TASK run on a Si dangling bond (backed by two Si and one Ge) with B in place of the Si near the interface of SiO2 on Si0.5Ge0.5(001) strained to Si, 0.8 Å into the Si0.5Ge0.5 from interface 2 (remark: one site in one model; the same calculation in HSE06 missed its lab check) finished: thermodynamic charge transition level ε(0/-1) referenced to the Si₀.₅Ge₀.₅ valence band maximum = 0.29 eV